First-principles data

formula	case	method	remark	min E_seg vs. substitutional solute in bulk RhAl (E_seg < 0: segregation favored) [eV]
Mo substituting for Rh at the Σ3 (111)[1-10] symmetric tilt grain boundary in CsCl-type RhAl	one solute atom per 0.61 nm²	PBEsol	not checked against measurements	-0.59